{"formula": "CsPbSb", "sg": "Cmc21", "case": "temperature: 600", "xc": "scattering in proportion to the density of states in r²SCAN with spin-orbit coupling", "thermopower of the undoped material at 600 K with DOS-proportional scattering [μV/K]": 79}
{"formula": "NiHfS2", "sg": "P63mc, hexagonal", "case": "temperature: 600", "xc": "scattering in proportion to the density of states in r²SCAN with spin-orbit coupling", "thermopower of the undoped material at 600 K with DOS-proportional scattering [μV/K]": 173}